ωB97X-D3(BJ) run on gaseous TeCl(OSiMe3), name: chloro(trimethylsiloxo)tellurium finished: zero-point energy = 3.189 eV
ωB97X-D3(BJ) run on gaseous TiCl4(py)⁻, doublet, anion of: tetrachloro(pyridine)titanium finished: zero-point energy = 2.618 eV
ωB97X-D3(BJ) run on gaseous TeH(NiPr2)⁻, doublet, in loosely held pieces, anion of: (diisopropylamido)hydridotellurium finished: zero-point energy = 5.392 eV
ωB97X-D3(BJ) run on gaseous CoCp(CO)(thf)⁺, doublet, cation of: carbonyl(cyclopentadienyl)(tetrahydrofuran)cobalt finished: zero-point energy = 5.833 eV
ωB97X-D3(BJ) run on gaseous Co(CF3)(CO)4, name: tetracarbonyl(trifluoromethyl)cobalt finished: zero-point energy = 1.302 eV
ωB97X-D3(BJ) run on gaseous P(NEt2)2(OH)⁺, doublet, cation of: bis(diethylamino)(hydroxy)phosphine finished: zero-point energy = 8.116 eV
ωB97X-D3(BJ) run on gaseous ZrH(vinyl)3, name: hydridotrivinylzirconium finished: zero-point energy = 3.538 eV
ωB97X-D3(BJ) run on gaseous BMe2Ph⁻, doublet, anion of: dimethyl(phenyl)borane (remark: more diffuse functions might bind the anion more) finished: zero-point energy = 4.506 eV
ωB97X-D3(BJ) run on gaseous BCl2(NC4H8), name: dichloro(pyrrolidino)borane finished: zero-point energy = 3.497 eV